DFT results

Calculations on anatase TiO2 (biaxial ε_∥ = +1%, (110) plane) with GFN1-xTB (tight binding) (remark: doubtful) yield a hole eff. mass (directional harmonic avg.) of 1.239 m0. When unstrained TiO2 (anatase, I41/amd) is measured, the hole mass is 0.8 m_e.

With DFT-LDA, we obtain for AgMgBO3 in C2/c (at the lattice parameters of NaMgBO3) a hole eff. mass (directional harmonic avg.) of 1.309 m0.